Crystal & Symmetry & experimental value & Theory & Remark & Formation energy [eV/atom] \\
\hline
Zn2SSe & P3m1 & - & r²SCAN & doubtful: it includes the strain energy of another functional's geometry & -0.9 \\
hexagonal GaBe2N2Cl & P-6m2, #187 & - & MS2 & - & -0.5 \\
tetragonal SnMg4S3Te2 & I4mm, #107 & - & TPSS & doubtful: it includes the strain energy of another functional's geometry & -1.0 \\
cubic SnIr2Li & Fm-3m, #225 & - & LDA & - & -0.2 \\
monoclinic SnHfSi2O8 & P2, #3 & - & r²SCAN & - & -2.7 \\
PtGe4 & Ccce & - & r²SCAN & - & 0.0 \\
hexagonal GaNiEr3S7 & P63, #173 & - & GGA-PBE & - & -1.7 \\
tetragonal In2NP & P-4m2, #115 & - & GGA-PBEsol & - & 0.0 \\
trigonal In5BN4P2 & P3m1, #156 & - & SevenNet-0+D3(BJ) (machine-learned potential) & - & 0.0 \\
orthorhombic ordered WGe0.5Si0.5O4 & Pmmm, #47 & - & GGA-PBE & - & -1.8 \\
In4PBi3 & Amm2 & - & GGA-PBE & doubtful: it includes the strain energy of another functional's geometry & 0.1 \\
trigonal InCu2ScO4 & P312, #149 & - & SevenNet-0 (machine-learned potential) & - & -1.8 \\
Li2NiFeO4 & I-4m2 & - & GGA-PBE & - & -1.4 \\
LiHgSn & P63/mmc & - & r²SCAN & doubtful: it includes the strain energy of another functional's geometry & -0.2 \\
monoclinic AlWB3 & Cm, #8 & - & SevenNet-0 (machine-learned potential) & - & -0.2 \\
Ti2Sn & P63/mmc & - & SevenNet-l3i5 (machine-learned potential) & - & -0.4 \\
monoclinic Mo2TiTa & P2/m, #10 & - & GGA-PBE & - & -0.1 \\
trigonal ordered Zn0.5Hg0.5Se0.5Te0.5 & P3m1, #156 & - & LDA & doubtful: it includes the strain energy of another functional's geometry & -0.3 \\
triclinic ZrWS4 & P1, #1 & - & GGA-PBE & - & -0.6 \\
Cu2MnZrF8 & I-4 & - & PBE+U & - & -2.8 \\
cubic BiSnBaNaO6 & F-43m, #216 & - & GGA-PBE & - & -1.6 \\
orthorhombic Co5Pd4Fe2Mn & Pmm2, #25 & - & SevenNet-l3i5 (machine-learned potential) & - & 0.0 \\
rhombohedral ordered Zr0.8Ti0.2N & R-3m, #166 & - & SCAN & doubtful: it includes the strain energy of another functional's geometry & -2.0 \\
orthorhombic cadmium germanium diarsenide & Aem2, #39 & CdGeAs2 (I-42d): formation enthalpy -64.8 kJ/mol & GGA-PBE & - & -0.1 \\